Computed values

r2SCAN predicts that As2Sc6SeTe3 in No. 12 has a per-atom electron population of the occupied Sc(3d) states of 1.9, a band center ε_3d − E_F of occupied Sc states of -2.92 eV, a per-atom electron population of the occupied As(4s) states of 1.6, a band center ε_4s − E_F of occupied As states of -11.69 eV, a per-atom electron population of the occupied As(4p) states of 4.1 and a band center ε_4p − E_F of occupied As states of -3.59 eV.
r2SCAN+U gives Ca2IrMnO6 in No. 11 an electron effective mass m* of 2.20 m0.
r2SCAN+rVV10 gives BaSe4SnSr in No. 40 a conduction-band density-of-states effective mass of 0.67 m0, a N_C (300 K) of 1.4e+19 cm^-3, an E_CB2 − E_CB1 of 0.16 eV, a hole effective mass of 1.3 m0, a hole density-of-states effective mass of 1.8 m0 and a valence-band effective DOS at room temperature of 6.2e+19 cm^-3.
r2SCAN predicts that CsPO3 in Pnma has a hole mass along the b-axis of 5.8 m0, a hole eff. mass (c direction) of 9.3 m0 and a hole mass along the a-axis of 9.5 m0.
r2SCAN predicts that Ga3GePtRhSc3 in No. 174 has an atomic volume of 17 Å3/atom.
r2SCAN predicts that CoIr2Sc3 in No. 164 has an elastic modulus c11 of 252 GPa, an elastic modulus c12 of 102 GPa, an elastic modulus c13 of 98.8 GPa, an elastic modulus c33 of 253 GPa, an elastic modulus c44 of 71.4 GPa and an elastic modulus c14 of -4.2 GPa.
r2SCAN shifted to the HSE06 gap predicts that langbeinite-type Cs2Mg2O12W3 has a n(0) of 1.79, a high-frequency dielectric constant ε_∞ of 3.21, a RI at 589 nm of 1.82, an Abbe's number of 42, a direct absorption edge (α = 1 μm⁻¹) of 6.50 eV and a calculated absorption onset relative to the band gap of 0.11 eV.
r2SCAN gives F4PuRb in No. 62 a Pu spin moment magnitude (with SOC) of 4.22 Bohr magnetons.
r2SCAN gives K3LaO8P2 in No. 11 a per-atom electron population of the occupied K(3p) states of 6.0, an occupied K 3p band center relative to the valence band maximum of -11.49 eV, a per-atom electron population of the occupied La(5d) states of 1.1, an occupied La 5d band center relative to the valence band maximum of -3.31 eV, a per-atom electron population of the occupied La(4f) states of 0.2 and an occupied La 4f band center relative to the valence band maximum of -2.07 eV.
r2SCAN predicts that Sn-119 Moessbauer spectrometry of Ce4SiSn3 in No. 6 has an average Mössbauer isomer shift (IS) referenced to CaSnO3 or SnO2 of 1.94 mm/s.
r2SCAN predicts that AgAu6Mg in No. 187 has a density of states at the Fermi level with spin-orbit coupling of 0.32 per eV per atom.
r2SCAN gives Y7Au2Se2 in Imm2 an atomic volume of 26 Å3/atom.